We ran HSE06 (partly with r²SCAN force constants) + T-matrix and Boltzmann transport on a Cr-for-Zn substitution in ZnInGaO4 (indium gallium zinc oxide) (space group No. 160) (ordered structure, charge state +2, 2 unpaired electrons, phonon-carrier scattering neglected, defect concentration 1×10²⁰ cm⁻³, T = 300 K, RTA) (remark: the same calculation in r2SCAN missed its lab check on dopants that give free carriers; the defect's scattering is probably a little low; leaves out scattering by the defect's spin or reorientation; the real, disordered material conducts heat much less well) and found that its vibrational frequency below which modes carry 50% of the phonon heat flux is 1.5 THz and its phonon mean-free-path threshold below which 50% of heat conduction occurs is 220 nm.

We ran HISS on a near-interface O interstitial at Al2O3 on GaN(0001) (3.1 Å into the amorphous Al2O3 from interface 1, the Ga face, (0001), of GaN against Al2O3, bonded to 2 Al + 1 O at charge 0, bonded to 3 Al at charge -2) (remark: one site in one model; shallow levels aren't counted) and found that its energetically favoured charge state with E_F at the top of the GaN valence band is 0.00 e and its q (E_F at GaN CBM) is -2 e.

When Si:ZrO2 in the monoclinic P21/c structure at 6.25% cation substitution, the dopants filling consecutive adjacent cation planes normal to the polar phase's c axis (unstrained Zr30Si2O64 supercell) is calculated with r2SCAN (remark: not checked against measurements; the monoclinic phase is strongly distorted), the ΔE relative to the polar Pca2_1 phase is -55.7 meV per formula unit.

When the ligand transfer F* + SnCl4 → Cl* + SnFCl3, which hands Cl to a top Al atom (originally bonded to 2 O and 2 F) on amorphous Al2O3 film surface carrying 7.2 fluorine atoms per nm² (1.11 nm² supercell) is calculated with transition-state theory on RPBE//r²SCAN+rVV10 (remark: r2SCAN+rVV10 missed its lab check on barriers; a higher saddle may lie on the way; a lower path may exist; one patch of a glass that a learned potential made; the products lie above the transition state; the surface is metastable, as it has a lower form), the log10 of the pseudo-first-order rate constant in s⁻¹ per free site, from the gas at 1 Torr and 150 °C is -12.6, the log10 of the pseudo-first-order rate constant in s⁻¹ per free site, from the gas at 1 Torr and 250 °C is -10.3 and the log10 of the pseudo-first-order rate constant in s⁻¹ per free site, from the gas at 1 Torr and 350 °C is -8.6.

We ran LDA on wurtzite Al0.75Sc0.25N with Zr on 6.25% of the cation sites and compensating vacancies on 2.08% of the cation sites (stress-free, one quasi-random Al32Sc12Zr3N48 cell) (remark: the same calculation in r2SCAN+rVV10 missed its lab check) and found that its thickness coupling coefficient kt² is 24.1 %.

We ran r²SCAN+rVV10//rev-vdW-DF2 on CHNH2(ads) → CNH2(ads) + H(ads) on Al-terminated RuAl(100) (remark: the same calculation in rev-vdW-DF2 missed its lab check) and found that its activation energy (E_a) relative to the adsorbed reactant state is 1.16 eV.

When an interstitial W atom in rhombohedral indium monoselenide is calculated with r²SCAN+rVV10 with HSE06 band edges (remark: a lower state may be missing; spin-orbit coupling matters here, and is left out; less sure for a partly filled d or f shell; an unsure finite-size correction), the ε(0/3+) − E_v is 0.56 eV and the E_c − ε(0/3+) is 0.60 eV.

We ran ωB97M-V//PBE0-D3(BJ) on the gas-phase reaction Ti(NH2)3(NMe2) → Ti(NH2)3 + NMe2 (remark: not checked against measurements; unsure, as CCSD(T) disagrees) and found that its ΔH_diss(298 K) of the bond is 296.3 kJ mol⁻¹, its reaction Gibbs free energy at 298 K and 1 bar is 242 kJ mol⁻¹, its reaction Gibbs free energy at 500 K and 1 bar is 205 kJ mol⁻¹ and its reaction Gibbs free energy at 700 K and 1 bar is 168 kJ mol⁻¹.

We ran DD-PBE0 on HSE06 geometries on the complex formed by an Al-for-Si substitution and an interstitial H atom in 4H-silicon carbide (4H polytype, charge -1, spin 1/2, on the quasi-cubic site of Si, about Cs symmetry, nucleus: H with 3 Si at 1.94 to 2.02 Å and 3 C at 2.06 to 2.12 Å, part of the defect and with the most spin) (remark: this charge is never the stable one) and found that its isotropic component of the ¹H hyperfine tensor is 994 MHz, its axial component b of the ¹H hyperfine tensor (with A∥ = a + 2b) is 0.82 MHz and its spin density integrated over the atom's Voronoi cell is 0.462 electrons.

When polar orthorhombic Hf0.5Zr0.5O2 whose cation sites are 6.25% Y and 3.12% Ge, with 1.56% of the O sites vacant to compensate (fully relaxed Zr15Hf14Y2GeO63 supercell, one special quasi-random structure) is calculated with LDA (remark: not checked against measurements), the Hill average of the bulk modulus, K_H is 218 GPa and the Hill-averaged shear modulus is 97 GPa.

We ran r2SCAN on O vacancy near the amorphous SiO2/amorphous InGaZnO4 interface (2.2 Å into the amorphous InGaZnO4 from interface 2, total charge +2, reaction: H in the O vacancy + H on a nearby anion → the vacancy + H2) (remark: one path at one site in one model; the reactants have a lower arrangement; only H's modes are counted; not checked against measurements) and found that its ZPE(TS) − ZPE(initial state), H isotope is -0.100 eV, its zero-point energy contribution to the forward reaction barrier for deuterium is -0.071 eV, its ZPE correction to the reverse activation energy (H) is -0.018 eV, its ΔE_ZPE,rev (D) is -0.013 eV, its zero-point energy correction to the reaction energy, with hydrogen is -0.082 eV and its ZPE(final state) − ZPE(initial state), D isotope is -0.058 eV.

When an Al-site vacancy in CuAl intermetallic (space group No. 12) (site symmetry m, multiplicity 4, lowest of such forms found, monoclinic angle β = 125°) is calculated with PBEsol + dilute-defect thermodynamics with r²SCAN vibrations (remark: the same calculation in r2SCAN missed its lab check on diffusion in compounds), the log10 of the equilibrium defect concentration per lattice site at 400 °C in the stoichiometric crystal is -11.3, the base-10 logarithm of the equilibrium number of defects per lattice site at 400 °C in off-stoichiometric material with 0.2 at.% excess aluminum is -11.9 and the base-10 logarithm of the equilibrium number of defects per lattice site at 400 °C in off-stoichiometric material with 0.2 at.% excess copper is -10.8.